DFT results

Crystal & Space group & Functional & Mean atomic volume [Å3/atom] \\
\hline
Fe14ZnSi & P4/mmm & r2SCAN meta-GGA & 11.7 \\
Cs$_{2}$IrBr$_{2}$F$_{4}$ & #139 & r2SCAN+rVV10 & 23.6 \\
Na$_{3}$Li$_{5}$Br$_{8}$ & #166 & r2SCAN meta-GGA & 22.7 \\
C10H13BrN2O4 & P21 & r2SCAN+rVV10 & 10.0 \\
BaAg$_{2}$SiTe$_{4}$ & #23 & r2SCAN+rVV10 & 31.5 \\
ZnFeGeO$_{4}$ & #91 & r2SCAN+U & 10.5 \\
Mn$_{3}$Pd$_{2}$Au$_{3}$ & #189 & r2SCAN meta-GGA & 16.1 \\
CoThBr & #164 & r2SCAN+rVV10 & 24.8 \\
FeRuRh$_{3}$ & #11 & r2SCAN meta-GGA & 13.5 \\
PdPt2Al2 & P4/mbm & r2SCAN meta-GGA & 14.9 \\
AcAgMo$_{2}$O$_{8}$ & #164 & r2SCAN meta-GGA & 18.6 \\
Ca$_{5}$V$_{3}$O$_{13}$ & #176 & r2SCAN meta-GGA & 13.8 \\